CHCHCHCHC* → CHCCHCHC* + H* on Ni(111) / rev-vdW-DF2 (remark: not checked against measurements) / ΔE of reaction with adsorbates at infinite separation: -0.28 eV